Formula	Space group	Functional	Density of electronic states g(E) within roughly 0.4 eV on either side of the Fermi level [states/eV per atom]
cubic WLiF6	Fm-3m	r2SCAN meta-GGA	0.986
orthorhombic B6N5P	Pmm2	DFT (PBEsol)	0.011